DFT results

We ran GFN1-xTB (tight binding) on Ge$_{3}$Si$_{11}$ (R3m, No. 160) (under uniaxial strain of +0.8% in the [1-100] direction) and found that its atomic volume is 23 Å3/atom.
When Ga$_{2}$S$_{5}$ (C2/m, No. 12) is calculated with rVV10, the atomic volume is 22 Å3/atom.
We ran GGA-PBEsol on CaAg$_{2}$In (Fm-3m, No. 225) (at a pressure of 1.5 GPa) and found that its atomic volume is 20 Å3/atom.
We ran GGA-PBEsol on Pd$_{3}$Ag$_{2}$AuO$_{6}$ (P2/m, No. 10) and found that its atomic volume is 13 Å3/atom.
When Lu$_{2}$Y$_{2}$GaN$_{5}$ (R-3m, No. 166) is calculated with GGA-PBEsol, the atomic volume is 13 Å3/atom.
We ran vdW-DF3-opt2 on ZnHgSe$_{2}$ (Cmmm, No. 65) and found that its atomic volume is 28 Å3/atom.
When Zr4GeSi (I422) (-1.5% biaxial strain in the (100) plane) is calculated with MACE-MPA-0 (machine-learned potential), the atomic volume is 19 Å3/atom.
When TiNbV$_{4}$ (F-43m, No. 216) is calculated with r²SCAN, the atomic volume is 15 Å3/atom.